Simulation summary

PBEsol predicts that MnCo$_{4}$Al$_{2}$In (Pmmm) has a net spin moment of 0.57 μB/atom.